First-principles data

[rev-vdW-DF2] α-cristobalite SiO2(101) with 4.9 single silanols per nm², band of the O-H stretch of OH bonded to Hf and Si (one mode per cell) at the reacting site after the step O-HfBr3* + H2O → O-HfBr2(OH)* + HBr (earlier: HfBr4 binds at O-H and loses Br as HBr), 1.6 nm² cell (remark: the product may have lower forms): ⟨d⟩ of the stretching bonds = 0.976 Å
[optB88-vdW//rev-vdW-DF2] conversion of adsorbed Ir(cod) into adsorbed Ir(cyclo[CH2CH2CHCHCH2CHCHCH]) and adsorbed H on Ir(100), cod: 1,5-cyclooctadiene (remark: this method puts whole depositions too far uphill): energy change of the surface reaction, each species adsorbed on its own = 0.00 eV
[transition-state theory on RPBE with r2SCAN+rVV10's prefactor] single Co atom adsorbed on Pt(111) at a biaxial strain of −3% (remark: not checked against measurements; only a scale, as the barrier is under 3 kT): hop frequency per pathway in the easiest direction at 400 °C = 1.5e+11 s⁻¹
[r2SCAN with a full core hole] a-InGaZnO (In:Ga:Zn = 1:4:1), O atom (neighbours Ga at 1.90 Å (which has 4 O), Ga at 1.93 Å (4 O), Ga at 1.94 Å (5 O)), defect-free, melt-quenched sample 7, broadened by 1 eV, energy scale aligned to the experimental peak of ZnO (remark: such values missed their lab check; a learned potential made the glass): O K-edge absorption threshold (taken at a cross-section of 0.25 Mb) = 532.77 eV, absorption-weighted mean photon energy ⟨E⟩ at the O K edge from 528 to 548 eV = 538.76 eV, location of the 1st of 3 maxima in the O K-edge absorption cross-section = 534.9 eV, energy of the 2nd of 3 peaks in the O K-edge XANES = 536.5 eV, O K-edge absorption peak energy (3rd of 3 peaks) = 540.8 eV
[DFT (r2SCAN)] amorphous InGaO_x (In/Ga = 1/1), 15 O atoms (those within 4 Å of the defect) at an O vacancy with one H 2.5 Å away (charge -1; as H on metal; the missing O was bonded to 3 In; the metals nearest to the vacant site are In at 1.6 Å, In at 1.9 Å, In at 2.2 Å, Ga at 3.2 Å and In at 3.5 Å) (remark: not checked against measurements; a learned potential made the glass; metals trap two of the electrons, and in HSE06 such forms are almost never as stable as charge +1; without the cell's charged background, about 0.2 eV higher per unit of positive charge): initial-state ⟨EB(defect) − EB(no defect)⟩ for the O 1s level of the same atoms = -0.09 eV
[DFT (r2SCAN)] wurtzite AlN [P63mc], Y on Al's site next to a vacancy of N, in its lowest form at each charge (remark: not checked against measurements): relaxation volume in charge state 0 = 9.9 Å3, slope of the defect formation energy versus biaxial strain in the (001) plane (tensile positive) for charge state 0 = -188 meV/%, dE_f/dε for uniaxial stress ∥ [100] (ε > 0 in tension, q = 0, min. over orientations) = -90 meV/%, strain sensitivity of the defect formation energy under [100] uniaxial tensile stress, signed maximum over orientations (q = 0) = -21 meV/%
[HSE06 at r2SCAN's lattice] 4H-SiC [P63mc], N on C's site next to interstitial N, 4H polytype, charge +1, Cs symmetry, local vibrational mode: the highest of 5, mainly a stretch of C-N: harmonic frequency ω = 1343 cm⁻¹
[RPBE//rev-vdW-DF2] CH3F surface species on C54-TiSi2(131) with Si and Ti in the outermost layer (axis lengths a < b < c) (remark: the same calculation in rev-vdW-DF2 missed its lab check): adsorption energy, with more negative values meaning stronger binding = -0.35 eV, ΔE_form with CH4, HF and H2 gases as the energy reference = 0.86 eV
[DFT (r2SCAN)] Ge [Fd-3m], aluminum replacing germanium at the Shockley partial of 90° character, Burgers vector 1/6⟨112⟩, line along ⟨110⟩, glide plane (111), core structure: glide set, with the single-period reconstruction, one defect per 16.1 Å of line (remark: this method missed its lab check in Si): defect–dislocation interaction energy at defect charge q = -1, with attraction counted as positive = 0.30 eV
[r2SCAN+rVV10] TiO2 in the amorphous state, reaction Ti-O + HBr → Ti-Br + H-O of one molecule with one Ti-O bond, at a representative 1.77 Å Ti–O bond, attacked Ti coordinated by 6 O, leaving O by 2 Ti, Ti–O–Ti angle 155°, before adsorption of the molecule (remark: a learned potential made the glass): Bader charge on the attacked Ti atom = 2.29 e, Bader charge of the leaving oxygen = -1.10 e
[r2SCAN-D4/SMD//B3LYP-D4] combined attack of HF and H3O⁺ on a SnF3-OSn(OH)3 cluster representing SnO2 with Sn–O bond rupture in aqueous medium, 3 additional explicit water molecules, 1 M preassociated etchant, incoming ligand binds to the metal first (remark: this method missed its lab check; the metal has fewer neighbors than in many solids, so may react far more easily than its film; the metal may hold too few waters; ωB97M-V's barriers on metals are below measured ones; forms with a further bridge, which can be much lower, were left out): Gibbs free energy barrier at 25 °C (largest rise from the reactants or any preceding minimum) = 61.8 kJ mol⁻¹, log10(k_Eyring/s⁻¹) per bond at 25 °C with 1 mol/L pre-associated etchant = 2.0
[r2SCAN ΔSCF on r2SCAN+rVV10 geometries] Si0.5Ge0.5(100)-p(2×2) (clean, asymmetric-dimer model), Cl atom (bonded to Zr, and to Si of the surface; one of 2 alike) of intact adsorbed ZrCl4, adsorbed at an areal density of 0.82/nm² (remark: not checked against measurements; one random arrangement of the alloy): EB(Cl 2p3/2) − EB(Cl 2p3/2, Cl bonded to Zr in ZrCl4 gas) = -1.36 eV, initial-state contribution to the Cl 2p3/2 core-level shift relative to Cl bonded to Zr in gas-phase ZrCl4 = 0.77 eV, final-state effect on the Cl 2p3/2 core-electron binding energy shift from Cl bonded to Zr in gaseous ZrCl4 = -2.13 eV
[PBEsol ΔSCF on r2SCAN+rVV10 geometries] bare monoclinic HfO2(-111), O atom (in C9H21O3Ti; bonded to C and Ti, and to Hf of the surface; one of 2 alike) of the adsorbed product of the step Ti(OiPr)4 → Ti(OiPr)3* + OiPr*, coverage 0.76 per nm² (remark: not checked against measurements; the product may have lower forms): ΔBE of O 1s with respect to O bonded to C and Ti in isolated gas-phase titanium tetraisopropoxide = 0.56 eV
[harmonic transition-state theory on rev-vdW-DF2] reaction Mo((CH3)3CN)2(N(CH3)2)2* → Mo((CH3)3CN)2(CH3NCH2)(N(CH3)2)* + H* on Mo/Si-terminated tetragonal MoSi2(110) (remark: this method missed its lab check on barriers): lg(k_fwd/s⁻¹) at 200 °C = 9.9, lg(k_fwd/s⁻¹) at 300 °C = 10.5, lg(k_fwd/s⁻¹) at 400 °C = 10.9, base-10 logarithm of the per-site reverse rate constant in s⁻¹ at 300 °C and unit coverages = 9.0, log10 of the reaction probability per incident gas molecule at 300 °C = 0.0
[RPBE//r2SCAN+rVV10] (0001) surface of β-Si3N4 covered with 6.0 F/nm² and 6.0 NH/nm², reaction Si* + F* + Hdmae(g) → Si(dmae)* + HF(g) (dmae = 2-dimethylaminoethoxide) at a top Si atom (originally bonded to 3 N and 1 F), 1.50 nm² surface cell (remark: not checked against measurements): energy of reaction for ligand uptake = 0.78 eV
[rev-vdW-DF2] a bilayer of GaSe-type GaInS2 (S-Ga-In-S from the bottom) on ZrS2 in AbC BccB stacking, sites lettered from the bottom, anions in capitals, strained to a common lattice (remark: not checked against measurements): Ev vs. top-surface vacuum level = -6.703 eV, conduction band edge Ec relative to the vacuum level on the upper side = -5.794 eV